DFT results

Compound & Space group & Case & Functional & Remark & Result & measured \\
\hline
MgGaAl$_{14}$ & R-3m, rhombohedral & - & DFT-PBEsol & doubtful: it includes the strain energy of another functional's geometry & mixing energy relative to MgAl$_7$ and GaAl$_7$ in the R-3m structure 0.506 meV per atom & - \\
Cd3SeTe2 & Imm2 & (010) surface, 13.5 Å film & LAK & - & electron affinity χ 3.96 eV & - \\
ordered Hf$_{0.5}$Ti$_{0.5}$S$_2$ & Pc, monoclinic & (0 1 0) surface, film 17.9 angstroms in thickness & PET-OMat-S (machine-learned potential) & - & surface energy 0.31 J/m^2 & - \\
CoNiGeSi & P21 & - & PET-OMat-S (machine-learned potential) & - & cell volume per atom 11.9 A^3/atom & - \\
ordered MoS$_{0.5}$Se$_{1.5}$ & P3m1, trigonal & - & r²SCAN+D3(BJ) & - & a-axis lattice constant 3.267 Å; lattice parameter c 12.83 Å & - \\
ordered SnSe$_{0.5}$Te$_{0.5}$ & R-3m, rhombohedral & (11-20) surface, film 10.8 angstroms in thickness & DFT-PBE & doubtful & E$_{vac}$ − E$_F$ 4.28 eV & - \\
LiCuO & Cmme, orthorhombic & neutral O vacancy, 24-atom simulation cell & B3LYP & - & calculated largest gap near E$_F$ 3.097 eV; calculated energy separation between the highest filled and lowest empty states 3.097 eV & - \\
MgMn$_6$Al$_3$As$_3$ & P-6m2, hexagonal & - & DFT-PBE & - & net magnetic moment μ 0.96 μB/atom & - \\
CsCNS & - & (100) film, about 8 Å thick & PBE+D3(BJ) & - & calculated minimum direct band gap 4.082 eV & - \\
WMo$_6$ & C2/m, monoclinic & (1 1 0) surface, film 13.0 angstroms in thickness & PET-OMat-S (machine-learned potential) & - & surface energy 2.99 J/m^2 & - \\
Li2PdAl & F-43m & neutral Al vacancy, 64-atom cell, from the pure elements & DFT-PBE & doubtful: it includes the strain energy of another functional's geometry & ΔE$_f$ 0.98 eV & - \\
YSc2N3 & C2/m & C substituting for N (site 3 of 4), 1 in 12 & WC & - & calculated energy separation between the highest filled and lowest empty states 0.000 eV & - \\
Cu$_2$InGaSe$_4$ & I-4, tetragonal & Cu-site Cd (site 1 of 2), 1 in every 8 substituted & DFT-PBE & - & calculated energy separation between the highest filled and lowest empty states 0.000 eV & - \\
fcc Au & - & - & PET-OMat-S (machine-learned potential) & - & speed of sound (longitudinal, polycrystalline) 2.722 km/s; transverse acoustic velocity v$_T$ in polycrystalline form 0.389 km/s; θ$_D$ from the mean sound velocity 50.63 K & longitudinal speed of sound 3240 m/s (293 K, hard-drawn), transverse speed of sound 1.2 km/s (approximate), Debye temperature 162 K (0 K, from elastic constants) \\
ordered Ga$_{0.5}$In$_{1.5}$O$_3$ & Cm, monoclinic & - & DFT-PBE & doubtful & m$_h$* (harmonic average over directions) 2.691 m0 & - \\
RbLaF4 & R-3m & (11-20) surface, 8.3 Å film & PET-MAD-S 1.6+D3(BJ) (machine-learned potential) & - & surface energy 0.58 J/m^2 & - \\